Relaxed structures from a DFT study of N on Si's site at the Si core of the basal 90° Shockley partial in SiC (P63mc)

They can include metastable forms and reference structures, such as a clean host or a free molecule. Learned potentials proposed many of the starting structures, and made any amorphous part.

The defect in the dipole's cell (C448NSi447, net moment 1 μB), relaxed in r2SCAN:
896
Lattice="19.5527 -20.1928 -1.5565 17.7566 20.1928 1.5522 0 0 12.3107" pbc="T T T"
Si 8.974 -2.387 -0.185
C 8.889 -5.506 -0.064
C 17.575 -17.965 -0.017
Si 19.368 -17.342 -0.011
C 19.454 -15.448 -0.012
Si 15.938 -14.795 -0.015
Si 21.243 -14.823 -0.011
C 15.97 -12.904 -0.013
C 21.284 -12.92 -0.012
Si 14.207 -12.274 -0.015
Si 19.513 -12.286 -0.011
Si 24.853 -12.308 -0.017
C 14.205 -10.4 -0.015
C 19.522 -10.393 -0.009
C 24.866 -10.395 -0.01
Si 12.43 -9.79 -0.017
Si 17.744 -9.763 -0.01
Si 23.085 -9.751 -0.008
Si 28.433 -9.758 -0.012
C 12.412 -7.916 -0.021
C 17.723 -7.87 -0.008
C 23.078 -7.839 -0.002
C 28.441 -7.828 -0.003
Si 8.883 -7.355 -0.038
Si 14.172 -7.282 -0.012
Si 19.492 -7.237 -0.004
Si 24.859 -7.192 0
Si 30.233 -7.2 -0.012
C 14.13 -5.405 -0.007
C 19.439 -5.348 0
C 24.833 -5.279 0.011
C 30.256 -5.28 -0.015
Si 10.644 -4.888 -0.019
Si 5.408 -4.814 -0.023
Si 15.875 -4.747 -0.002
Si 21.204 -4.699 0.002
Si 32.077 -4.685 -0.01
Si 26.618 -4.61 0.041
C 10.653 -3.056 -0.008
C 5.489 -2.928 -0.02
C 15.775 -2.857 0.007
C 21.09 -2.807 0.003
C 32.155 -2.779 -0.016
Si 13.99 -2.254 0.007
Si 3.789 -2.239 0.009
Si 19.27 -2.197 0.005
Si 30.365 -2.101 -0.028
C 13.786 -0.366 0.031
C 19.064 -0.312 0.006
C 36.006 -0.303 -0.008
Si 22.562 0.391 0.036
C 26.57 -2.675 0.103
Si 24.686 -2.047 0.075
C 4.053 -0.346 0.07
C 24.391 -0.104 0.052
Si 5.931 0.243 0.122
Si 11.992 0.229 0.073
Si 27.037 0.596 0.348
N 25.331 0.716 0.966
Si 9.406 0.204 1.203
C 8.071 -3.029 1.362
C 8.968 2.096 1.414
C 24.994 2.176 1.411
C 20.229 -17.98 1.531
C 22.119 -15.465 1.529
C 16.804 -15.432 1.523
Si 18.583 -14.808 1.525
Si 23.92 -14.85 1.523
C 13.326 -12.882 1.524
C 18.623 -12.911 1.526
C 23.954 -12.938 1.524
Si 16.857 -12.28 1.525
Si 22.179 -12.293 1.527
C 11.55 -10.412 1.522
C 16.861 -10.397 1.527
C 22.192 -10.392 1.53
C 27.54 -10.406 1.526
Si 9.773 -9.81 1.518
Si 15.085 -9.775 1.525
Si 20.41 -9.759 1.531
Si 25.761 -9.751 1.53
C 9.765 -7.945 1.508
C 15.064 -7.892 1.526
C 20.393 -7.858 1.534
C 25.762 -7.828 1.537
Si 11.53 -7.325 1.524
Si 16.825 -7.255 1.531
Si 22.169 -7.22 1.537
Si 27.548 -7.183 1.541
C 6.256 -5.459 1.513
C 11.509 -5.464 1.529
C 16.774 -5.37 1.536
C 22.122 -5.324 1.541
Si 8.029 -4.878 1.456
Si 13.242 -4.787 1.531
Si 18.528 -4.724 1.539
Si 23.896 -4.665 1.544
Si 29.376 -4.644 1.538
C 2.887 -2.872 1.54
C 13.168 -2.896 1.545
C 18.414 -2.831 1.543
C 23.782 -2.768 1.549
C 29.436 -2.741 1.537
Si 6.372 -2.359 1.525
Si 11.396 -2.311 1.528
Si 16.612 -2.216 1.547
Si 21.945 -2.169 1.545
Si 33.11 -2.171 1.525
C 1.342 -0.317 1.549
C 21.699 -0.291 1.538
C 33.35 -0.279 1.496
Si 19.901 0.328 1.546
Si 35.154 0.337 1.521
Si 29.864 0.407 1.501
C 19.731 2.22 1.543
C 30.071 2.294 1.547
Si 5.181 2.797 1.544
Si 10.754 2.758 1.517
Si 16.157 2.821 1.547
Si 21.475 2.865 1.54
Si 31.851 2.894 1.536
C 5.249 4.698 1.536
C 10.689 4.661 1.532
C 16.07 4.712 1.542
C 21.4 4.746 1.539
C 31.919 4.78 1.537
Si 7.057 5.309 1.51
Si 12.471 5.316 1.54
Si 17.84 5.354 1.54
Si 23.156 5.38 1.536
Si 28.429 5.453 1.537
C 7.078 7.231 1.529
C 12.444 7.228 1.541
C 17.799 7.249 1.54
C 23.124 7.265 1.539
C 28.425 7.317 1.535
Si 10.655 7.856 1.539
Si 16.014 7.87 1.542
Si 21.346 7.879 1.538
Si 26.651 7.91 1.541
C 10.658 9.775 1.544
C 16.008 9.765 1.543
C 21.332 9.758 1.538
C 26.644 9.772 1.533
Si 14.23 10.403 1.544
Si 19.56 10.392 1.54
Si 24.868 10.379 1.534
C 24.866 12.247 1.531
C 14.251 12.31 1.548
C 19.573 12.284 1.542
Si 16.04 12.93 1.546
Si 21.348 12.896 1.539
C 16.094 14.825 1.549
C 21.389 14.778 1.541
Si 17.89 15.449 1.548
C 27.553 -5.263 1.555
Si 27.635 -2.076 1.611
C 11.156 -0.421 1.594
C 16.395 -0.33 1.562
Si 3.15 0.302 1.567
Si 14.573 0.285 1.586
C 3.352 2.194 1.55
C 14.384 2.178 1.552
Si 26.685 2.988 1.58
C 26.661 4.835 1.555
C 18.002 17.346 1.554
Si 16.253 17.995 1.551
C 28.03 -0.202 1.698
C 6.745 -0.524 1.758
C 8.277 -0.528 2.471
Si 8.808 -2.358 2.905
Si 8.883 -7.342 3.042
C 8.878 -5.481 3.018
Si 10.618 -4.832 3.049
C 30.779 -0.245 2.988
Si 32.537 0.362 3.038
Si 7.942 2.72 2.973
Si 24.115 2.79 3.04
C 7.955 4.643 3.027
C 24.059 4.712 3.049
C 17.57 -17.964 3.06
Si 19.363 -17.341 3.066
C 19.451 -15.448 3.065
Si 15.949 -14.782 3.063
Si 21.24 -14.822 3.066
C 15.977 -12.897 3.065
C 21.282 -12.919 3.066
Si 14.209 -12.276 3.064
Si 19.511 -12.287 3.066
Si 24.855 -12.31 3.061
C 14.208 -10.403 3.064
C 19.521 -10.395 3.069
C 24.867 -10.397 3.068
Si 12.433 -9.795 3.06
Si 17.742 -9.765 3.067
Si 23.085 -9.754 3.07
Si 28.433 -9.758 3.068
C 12.419 -7.927 3.057
C 17.721 -7.873 3.07
C 23.076 -7.843 3.075
C 28.441 -7.828 3.079
Si 14.174 -7.283 3.063
Si 19.49 -7.24 3.073
Si 24.858 -7.196 3.076
Si 30.233 -7.202 3.078
C 14.134 -5.406 3.066
C 19.436 -5.35 3.078
C 24.829 -5.287 3.081
C 30.258 -5.283 3.086
Si 5.409 -4.82 3.063
Si 15.875 -4.745 3.075
Si 21.201 -4.705 3.08
Si 32.083 -4.693 3.075
Si 26.618 -4.617 3.086
C 5.495 -2.942 3.072
C 10.575 -2.937 3.058
C 15.772 -2.852 3.084
C 21.083 -2.813 3.083
C 32.173 -2.797 3.077
C 26.564 -2.687 3.09
Si 3.784 -2.249 3.079
Si 13.981 -2.247 3.089
Si 19.266 -2.198 3.083
Si 24.672 -2.122 3.069
Si 30.399 -2.109 3.068
C 3.971 -0.35 3.109
C 13.701 -0.365 3.143
C 19.048 -0.314 3.079
C 35.995 -0.302 3.071
Si 5.765 0.24 3.146
Si 0.5 0.321 3.091
Si 17.25 0.311 3.09
Si 22.532 0.34 3.071
C 6.068 2.131 3.067
C 11.664 2.12 3.088
C 17.073 2.204 3.084
C 22.359 2.224 3.072
C 32.702 2.255 3.068
C 27.526 2.387 3.141
Si 2.486 2.831 3.092
Si 13.455 2.783 3.091
Si 18.829 2.841 3.08
Si 34.479 2.87 3.071
Si 29.275 3.002 3.087
C 13.379 4.681 3.081
C 18.744 4.728 3.078
C 29.3 4.852 3.074
Si 9.759 5.28 3.066
Si 15.159 5.335 3.082
Si 20.504 5.368 3.075
Si 25.785 5.423 3.092
Si 31.07 5.437 3.076
C 9.758 7.21 3.077
C 15.123 7.239 3.081
C 20.464 7.256 3.075
C 25.77 7.294 3.081
Si 7.978 7.865 3.072
Si 13.334 7.861 3.082
Si 18.685 7.875 3.078
Si 23.998 7.893 3.073
Si 29.31 7.917 3.076
C 13.332 9.768 3.084
C 18.674 9.762 3.079
C 23.985 9.761 3.073
Si 11.553 10.421 3.084
Si 16.9 10.398 3.081
Si 22.213 10.384 3.076
C 11.567 12.346 3.088
C 16.919 12.297 3.084
C 22.218 12.265 3.077
Si 18.7 12.916 3.082
Si 23.991 12.865 3.07
Si 13.365 12.954 3.085
C 18.753 14.806 3.085
C 13.409 14.855 3.086
Si 20.538 15.426 3.083
Si 15.219 15.468 3.087
C 15.323 17.367 3.087
Si 18.909 17.979 3.093
C 24.268 -0.323 3.199
Si 11.822 0.22 3.189
Si 27.835 0.57 3.431
Si 8.34 0.213 4.294
C 8.057 -3.008 4.496
Si 29.943 0.539 4.458
C 8.796 2.082 4.504
C 20.228 -17.978 4.604
Si 22.035 -17.359 4.609
C 22.118 -15.463 4.603
C 16.804 -15.434 4.602
Si 18.583 -14.809 4.605
Si 23.919 -14.848 4.598
C 13.324 -12.888 4.603
C 18.623 -12.912 4.606
C 23.954 -12.937 4.599
Si 16.857 -12.28 4.605
Si 22.179 -12.294 4.604
C 11.551 -10.41 4.598
C 16.86 -10.396 4.606
C 22.191 -10.393 4.608
C 27.539 -10.408 4.603
Si 9.774 -9.81 4.592
Si 15.085 -9.773 4.603
Si 20.409 -9.76 4.608
Si 25.76 -9.752 4.608
C 9.766 -7.947 4.58
C 15.063 -7.89 4.604
C 20.392 -7.86 4.612
C 25.76 -7.828 4.615
Si 11.529 -7.323 4.587
Si 16.825 -7.254 4.609
Si 22.168 -7.223 4.614
Si 27.543 -7.176 4.62
C 6.257 -5.465 4.595
C 11.508 -5.458 4.582
C 16.773 -5.369 4.614
C 22.122 -5.328 4.62
C 27.532 -5.243 4.634
Si 8.021 -4.87 4.554
Si 13.249 -4.798 4.605
Si 18.527 -4.725 4.617
Si 23.9 -4.676 4.624
Si 29.335 -4.603 4.614
C 2.889 -2.866 4.619
C 13.183 -2.917 4.617
C 18.413 -2.832 4.623
C 23.801 -2.784 4.63
C 29.332 -2.631 4.608
Si 11.416 -2.364 4.628
Si 6.376 -2.3 4.608
Si 16.613 -2.216 4.623
Si 21.947 -2.174 4.622
Si 33.12 -2.173 4.606
C 1.357 -0.317 4.638
C 16.407 -0.33 4.63
C 21.666 -0.299 4.609
C 33.342 -0.28 4.595
Si 14.598 0.287 4.644
Si 19.881 0.325 4.617
Si 35.148 0.338 4.61
Si 25.113 0.369 4.643
C 3.366 2.188 4.633
C 14.4 2.18 4.625
C 19.724 2.217 4.617
C 24.971 2.259 4.625
C 30.136 2.388 4.612
Si 10.684 2.685 4.601
Si 5.201 2.782 4.628
Si 16.164 2.824 4.623
Si 21.471 2.854 4.609
Si 31.887 2.935 4.611
C 10.656 4.62 4.612
C 5.256 4.688 4.616
C 16.074 4.714 4.619
C 21.4 4.739 4.608
C 26.665 4.829 4.639
C 31.939 4.808 4.613
Si 7.064 5.295 4.589
Si 12.454 5.296 4.617
Si 17.843 5.355 4.617
Si 23.157 5.373 4.592
Si 28.427 5.446 4.623
C 7.08 7.223 4.607
C 12.436 7.216 4.619
C 17.801 7.25 4.617
C 23.124 7.26 4.602
C 28.427 7.314 4.617
Si 10.653 7.856 4.616
Si 16.015 7.87 4.619
Si 21.347 7.877 4.611
Si 26.651 7.907 4.617
C 10.658 9.775 4.621
C 16.008 9.765 4.62
C 21.332 9.757 4.614
C 26.644 9.769 4.609
Si 14.23 10.405 4.621
Si 19.56 10.391 4.618
Si 24.869 10.379 4.61
C 14.251 12.313 4.624
C 19.573 12.282 4.62
C 24.867 12.25 4.608
Si 16.04 12.931 4.623
Si 21.347 12.894 4.617
C 16.094 14.826 4.625
C 21.388 14.776 4.619
Si 17.89 15.45 4.625
C 18 17.349 4.631
Si 16.249 17.995 4.627
Si 27.375 -2.065 4.681
C 6.593 -0.404 4.688
Si 3.177 0.297 4.665
Si 26.671 2.969 4.669
C 11.027 -0.534 4.838
C 26.89 -0.236 4.807
C 9.484 -0.555 5.514
Si 8.974 -2.387 5.97
C 17.577 -17.964 6.137
Si 19.369 -17.341 6.144
C 19.455 -15.448 6.143
Si 15.94 -14.794 6.141
Si 21.243 -14.823 6.144
C 15.971 -12.903 6.142
C 21.284 -12.92 6.144
Si 14.207 -12.273 6.14
Si 19.513 -12.286 6.144
Si 24.853 -12.308 6.139
C 14.206 -10.4 6.141
C 19.521 -10.394 6.146
C 24.866 -10.396 6.146
Si 12.43 -9.789 6.137
Si 17.743 -9.764 6.145
Si 23.084 -9.754 6.148
Si 28.433 -9.759 6.144
C 12.412 -7.916 6.134
C 17.721 -7.872 6.148
Si 8.883 -7.355 6.116
Si 14.172 -7.281 6.143
Si 30.233 -7.204 6.142
C 8.889 -5.506 6.091
C 14.131 -5.404 6.149
C 30.258 -5.287 6.138
Si 10.644 -4.888 6.136
Si 5.408 -4.814 6.132
Si 32.078 -4.688 6.145
C 10.653 -3.057 6.148
C 5.489 -2.928 6.136
C 32.159 -2.782 6.138
Si 30.37 -2.106 6.126
C 24.226 -0.27 6.144
C 36.003 -0.303 6.143
C 30.629 -0.214 6.069
Si 22.484 0.345 6.144
Si 32.486 0.372 6.117
C 11.691 2.121 6.144
C 22.349 2.241 6.148
C 32.696 2.257 6.148
Si 7.953 2.723 6.091
Si 24.068 2.925 6.135
C 7.958 4.646 6.127
C 24.033 4.793 6.14
Si 9.76 5.284 6.146
Si 7.978 7.865 6.149
Si 23.996 7.891 6.147
C 23.983 9.761 6.147
Si 23.991 12.862 6.148
C 23.075 -7.843 6.153
C 28.441 -7.829 6.153
Si 19.49 -7.239 6.151
Si 24.858 -7.198 6.157
C 19.436 -5.35 6.156
C 24.829 -5.289 6.168
Si 15.876 -4.747 6.154
Si 21.201 -4.706 6.159
Si 26.617 -4.618 6.196
C 15.777 -2.855 6.163
C 21.083 -2.812 6.163
Si 13.991 -2.254 6.163
Si 3.789 -2.239 6.164
Si 19.266 -2.197 6.163
Si 24.638 -2.121 6.189
C 13.789 -0.366 6.188
C 4.053 -0.346 6.225
C 19.049 -0.313 6.169
Si 11.993 0.229 6.229
Si 0.494 0.323 6.164
Si 17.241 0.311 6.175
C 6.098 2.14 6.184
C 17.071 2.204 6.165
C 27.519 2.354 6.22
Si 13.468 2.795 6.155
Si 18.829 2.839 6.159
Si 29.27 2.948 6.168
Si 34.479 2.868 6.153
C 13.384 4.688 6.157
C 18.745 4.727 6.155
C 29.295 4.821 6.16
Si 15.163 5.338 6.157
Si 20.507 5.367 6.15
Si 25.785 5.439 6.168
Si 31.064 5.426 6.154
C 9.759 7.212 6.154
C 15.125 7.24 6.157
C 20.468 7.256 6.152
C 25.772 7.305 6.158
Si 13.335 7.86 6.156
Si 18.686 7.875 6.155
Si 29.312 7.92 6.153
C 13.334 9.766 6.159
C 18.674 9.762 6.157
Si 11.555 10.416 6.161
Si 16.9 10.398 6.159
Si 22.212 10.385 6.152
C 11.573 12.335 6.165
C 16.919 12.297 6.161
C 22.217 12.265 6.154
Si 18.7 12.917 6.159
Si 13.368 12.95 6.165
C 18.752 14.808 6.162
C 13.415 14.85 6.168
Si 20.538 15.428 6.161
Si 15.222 15.467 6.165
C 15.329 17.366 6.167
Si 18.911 17.979 6.173
C 26.561 -2.684 6.258
Si 5.931 0.243 6.277
Si 27.171 0.539 6.528
Si 9.406 0.204 7.358
C 8.071 -3.029 7.517
Si 8.029 -4.879 7.611
C 33.354 -0.279 7.649
Si 25.083 0.54 7.565
C 8.968 2.096 7.569
C 20.229 -17.98 7.686
C 22.119 -15.465 7.685
C 16.807 -15.431 7.679
Si 18.585 -14.807 7.681
Si 23.92 -14.85 7.678
C 13.328 -12.88 7.679
C 18.624 -12.911 7.683
C 23.954 -12.937 7.679
Si 16.858 -12.279 7.681
Si 22.179 -12.293 7.683
C 11.55 -10.409 7.677
C 16.861 -10.396 7.682
C 22.192 -10.392 7.687
C 27.54 -10.406 7.682
Si 9.773 -9.808 7.673
Si 15.085 -9.775 7.681
Si 20.409 -9.76 7.686
Si 25.76 -9.751 7.687
C 9.765 -7.943 7.663
C 15.064 -7.892 7.681
C 20.392 -7.86 7.69
C 25.761 -7.827 7.696
Si 11.53 -7.325 7.679
Si 16.825 -7.255 7.687
Si 22.167 -7.222 7.693
Si 27.548 -7.185 7.697
C 6.257 -5.459 7.668
C 11.509 -5.464 7.684
C 16.774 -5.369 7.692
C 22.119 -5.328 7.699
C 27.556 -5.265 7.711
Si 13.242 -4.787 7.687
Si 18.529 -4.724 7.696
Si 23.892 -4.673 7.705
Si 29.383 -4.654 7.692
C 2.887 -2.872 7.695
C 13.168 -2.896 7.7
C 18.416 -2.83 7.704
C 23.775 -2.782 7.716
C 29.452 -2.757 7.691
Si 6.372 -2.359 7.681
Si 11.396 -2.311 7.683
Si 16.613 -2.216 7.706
Si 21.94 -2.173 7.706
Si 33.113 -2.172 7.68
C 11.156 -0.421 7.75
C 1.341 -0.317 7.703
C 16.398 -0.33 7.726
C 21.691 -0.292 7.705
Si 3.149 0.302 7.721
Si 14.574 0.285 7.745
Si 19.896 0.328 7.708
Si 35.156 0.337 7.675
Si 29.922 0.396 7.674
C 3.352 2.194 7.705
C 14.386 2.178 7.708
C 19.727 2.22 7.698
C 30.085 2.29 7.705
C 24.914 2.391 7.688
Si 5.181 2.797 7.699
Si 10.754 2.758 7.672
Si 16.158 2.821 7.704
Si 21.471 2.863 7.69
Si 31.859 2.895 7.692
Si 26.665 2.994 7.746
C 5.248 4.698 7.692
C 10.689 4.661 7.687
C 16.071 4.712 7.698
C 21.399 4.747 7.691
C 26.668 4.849 7.717
C 31.922 4.781 7.692
Si 7.057 5.309 7.665
Si 12.471 5.316 7.696
Si 17.842 5.354 7.695
Si 23.148 5.403 7.687
Si 28.428 5.46 7.694
C 7.078 7.231 7.684
C 12.445 7.227 7.697
C 17.801 7.249 7.695
C 23.12 7.28 7.689
C 28.428 7.324 7.691
Si 10.655 7.856 7.695
Si 16.015 7.869 7.697
Si 21.344 7.884 7.691
Si 26.652 7.916 7.694
C 10.658 9.774 7.699
C 16.008 9.765 7.698
C 21.329 9.762 7.692
C 26.644 9.776 7.687
Si 14.23 10.403 7.699
Si 19.559 10.394 7.695
Si 24.867 10.378 7.687
C 24.865 12.246 7.685
C 14.251 12.31 7.703
C 19.572 12.285 7.697
Si 16.04 12.93 7.701
Si 21.347 12.896 7.694
C 16.094 14.825 7.703
C 21.389 14.779 7.696
Si 17.89 15.449 7.703
C 18.001 17.346 7.708
Si 16.252 17.995 7.705
Si 27.66 -2.091 7.769
C 6.744 -0.524 7.913
C 28.153 -0.237 7.899
C 8.277 -0.528 8.627
Si 8.808 -2.358 9.061
C 24.41 -0.232 9.148
Si 7.942 2.72 9.128
C 17.572 -17.963 9.218
Si 19.365 -17.34 9.223
C 19.452 -15.447 9.221
Si 15.951 -14.78 9.219
Si 21.241 -14.821 9.222
C 15.978 -12.895 9.22
C 21.283 -12.919 9.222
Si 14.21 -12.275 9.22
Si 19.512 -12.286 9.223
Si 24.855 -12.31 9.216
C 14.208 -10.403 9.22
C 19.521 -10.393 9.225
C 24.867 -10.397 9.224
Si 12.433 -9.794 9.216
Si 17.743 -9.764 9.223
Si 23.085 -9.752 9.226
Si 28.433 -9.757 9.224
C 12.419 -7.926 9.213
C 17.722 -7.871 9.226
C 23.078 -7.84 9.231
C 28.442 -7.828 9.236
Si 8.882 -7.342 9.198
Si 14.174 -7.283 9.219
Si 19.492 -7.238 9.229
Si 24.858 -7.19 9.236
Si 30.234 -7.203 9.235
C 8.878 -5.481 9.174
C 14.134 -5.406 9.222
C 19.439 -5.348 9.235
C 24.831 -5.275 9.244
C 30.261 -5.286 9.244
Si 5.409 -4.82 9.218
Si 10.618 -4.832 9.205
Si 15.875 -4.745 9.231
Si 21.204 -4.7 9.24
Si 32.086 -4.695 9.231
Si 26.622 -4.614 9.24
C 5.495 -2.942 9.227
C 10.575 -2.937 9.213
C 15.771 -2.852 9.24
C 32.18 -2.8 9.233
C 26.573 -2.681 9.243
Si 3.784 -2.249 9.234
Si 13.981 -2.247 9.245
Si 19.272 -2.197 9.245
Si 24.688 -2.107 9.216
Si 30.41 -2.109 9.225
C 35.995 -0.301 9.227
C 30.817 -0.246 9.164
Si 0.5 0.321 9.246
Si 22.566 0.365 9.215
Si 32.56 0.363 9.202
C 6.068 2.131 9.223
C 11.664 2.12 9.243
C 17.076 2.205 9.242
C 22.358 2.251 9.232
C 32.711 2.257 9.225
Si 2.486 2.831 9.247
Si 13.456 2.783 9.247
Si 18.831 2.842 9.237
Si 24.07 2.943 9.227
Si 34.485 2.872 9.227
Si 29.281 3.003 9.237
C 7.955 4.643 9.183
C 13.379 4.682 9.237
C 18.745 4.729 9.234
C 24.031 4.809 9.236
C 29.303 4.854 9.228
Si 9.759 5.28 9.222
Si 15.16 5.335 9.237
Si 20.504 5.373 9.23
Si 31.073 5.439 9.23
Si 25.784 5.45 9.247
C 9.759 7.21 9.232
C 15.124 7.239 9.236
C 20.466 7.261 9.231
C 25.771 7.314 9.236
Si 7.978 7.865 9.227
Si 13.334 7.861 9.237
Si 18.685 7.877 9.233
Si 23.995 7.901 9.23
Si 29.312 7.921 9.231
C 13.333 9.768 9.239
C 18.673 9.764 9.234
C 23.983 9.767 9.228
Si 11.553 10.421 9.239
Si 16.899 10.399 9.237
Si 22.211 10.388 9.231
C 11.568 12.345 9.244
C 16.918 12.297 9.239
C 22.217 12.268 9.232
Si 18.699 12.917 9.237
Si 23.99 12.865 9.225
Si 13.366 12.952 9.241
C 18.752 14.807 9.24
C 13.41 14.853 9.242
Si 20.538 15.426 9.238
Si 15.22 15.468 9.242
C 15.325 17.367 9.242
Si 18.909 17.979 9.248
C 21.091 -2.806 9.25
C 3.971 -0.35 9.264
C 13.701 -0.365 9.3
C 19.068 -0.312 9.251
Si 5.765 0.24 9.301
Si 11.822 0.22 9.345
Si 17.259 0.312 9.254
C 27.532 2.383 9.291
Si 27.873 0.572 9.603
Si 8.339 0.213 10.449
Si 29.966 0.544 10.621
Si 9.774 -9.81 10.749
C 9.766 -7.947 10.736
Si 11.528 -7.323 10.743
C 11.507 -5.459 10.737
Si 8.02 -4.869 10.71
C 8.057 -3.008 10.651
Si 25.118 0.422 10.713
C 8.796 2.082 10.659
C 24.964 2.306 10.737
Si 7.064 5.295 10.745
C 20.228 -17.978 10.761
Si 22.036 -17.359 10.765
C 22.119 -15.463 10.759
C 16.804 -15.433 10.758
Si 18.583 -14.808 10.761
Si 23.919 -14.848 10.753
C 13.323 -12.888 10.758
C 18.623 -12.911 10.761
C 23.954 -12.936 10.755
Si 16.857 -12.279 10.761
Si 22.179 -12.293 10.76
C 11.55 -10.411 10.755
C 16.861 -10.396 10.762
C 22.192 -10.391 10.764
C 27.539 -10.407 10.759
Si 15.085 -9.773 10.759
Si 20.412 -9.756 10.764
Si 25.761 -9.75 10.763
C 15.063 -7.889 10.76
C 20.397 -7.853 10.767
C 25.761 -7.825 10.772
Si 16.825 -7.254 10.764
Si 22.175 -7.212 10.77
Si 27.544 -7.174 10.775
C 6.257 -5.465 10.75
C 16.773 -5.369 10.769
C 22.135 -5.309 10.777
C 27.533 -5.238 10.789
Si 13.248 -4.798 10.761
Si 18.528 -4.724 10.773
Si 23.913 -4.638 10.79
Si 29.336 -4.599 10.768
C 2.889 -2.866 10.775
C 13.182 -2.918 10.772
C 18.413 -2.832 10.779
C 23.833 -2.708 10.802
C 29.332 -2.624 10.762
Si 11.415 -2.364 10.783
Si 6.376 -2.3 10.763
Si 16.614 -2.217 10.779
Si 21.968 -2.159 10.785
Si 33.123 -2.172 10.764
Si 27.376 -2.051 10.836
C 6.593 -0.403 10.843
C 1.357 -0.317 10.794
C 16.41 -0.331 10.786
C 21.761 -0.279 10.784
C 33.353 -0.28 10.76
Si 3.177 0.297 10.821
Si 14.599 0.287 10.8
Si 19.925 0.331 10.783
Si 35.154 0.338 10.77
C 3.366 2.189 10.789
C 14.401 2.181 10.781
C 19.73 2.221 10.776
C 30.145 2.394 10.765
Si 10.684 2.685 10.756
Si 5.201 2.782 10.783
Si 16.165 2.825 10.779
Si 21.469 2.868 10.771
Si 31.893 2.939 10.765
Si 26.672 2.99 10.809
C 10.656 4.62 10.767
C 5.256 4.688 10.772
C 16.075 4.714 10.775
C 21.398 4.751 10.77
C 26.667 4.845 10.788
C 31.942 4.811 10.768
Si 12.454 5.296 10.773
Si 17.843 5.356 10.773
Si 23.144 5.412 10.769
Si 28.43 5.453 10.775
C 7.08 7.224 10.762
C 12.436 7.217 10.774
C 17.802 7.251 10.773
C 23.118 7.286 10.771
C 28.428 7.319 10.771
Si 10.653 7.856 10.772
Si 16.016 7.87 10.774
Si 21.342 7.887 10.771
Si 26.653 7.915 10.773
C 10.658 9.775 10.777
C 16.008 9.766 10.775
C 21.328 9.764 10.77
C 26.644 9.774 10.766
Si 14.23 10.406 10.777
Si 19.558 10.395 10.773
Si 24.868 10.382 10.767
C 14.25 12.313 10.78
C 19.571 12.285 10.775
C 24.867 12.252 10.763
Si 16.04 12.931 10.778
Si 21.346 12.896 10.773
C 16.094 14.826 10.78
C 21.388 14.777 10.775
Si 17.89 15.451 10.78
C 18.001 17.349 10.786
Si 16.249 17.995 10.783
C 11.025 -0.534 10.993
C 26.872 -0.217 10.95
C 9.483 -0.555 11.669
C 30.623 -0.21 12.231
Si 7.953 2.723 12.247
Si 0.496 0.323 12.321
Si 17.248 0.311 12.326
Si 32.484 0.373 12.278
C 6.098 2.14 12.339
C 11.69 2.121 12.299
C 17.073 2.204 12.32
C 22.358 2.266 12.309
C 32.694 2.258 12.305
Si 13.467 2.795 12.31
Si 18.831 2.841 12.316
Si 24.087 2.923 12.264
Si 29.27 2.949 12.315
Si 34.478 2.868 12.31
C 7.958 4.646 12.282
C 13.383 4.689 12.312
C 18.744 4.728 12.312
C 24.039 4.79 12.301
C 29.294 4.821 12.311
Si 9.76 5.284 12.301
Si 15.162 5.339 12.312
Si 20.504 5.37 12.31
Si 25.786 5.442 12.32
Si 31.064 5.427 12.308
C 9.759 7.212 12.309
C 15.125 7.24 12.312
C 20.466 7.259 12.31
C 25.772 7.307 12.313
Si 7.978 7.865 12.304
Si 13.335 7.86 12.312
Si 18.685 7.876 12.312
Si 23.996 7.897 12.311
Si 29.311 7.92 12.309
C 13.334 9.767 12.314
C 18.673 9.763 12.313
C 23.984 9.765 12.307
Si 11.555 10.417 12.317
Si 16.899 10.399 12.315
Si 22.212 10.386 12.309
C 11.573 12.336 12.322
C 16.918 12.298 12.317
C 22.217 12.266 12.31
Si 18.7 12.917 12.315
Si 23.991 12.863 12.305
Si 13.368 12.951 12.321
C 18.752 14.808 12.318
C 13.415 14.85 12.325
Si 20.538 15.428 12.317
Si 15.223 15.467 12.321
C 15.331 17.366 12.324
Si 18.911 17.979 12.328
C 27.521 2.359 12.357
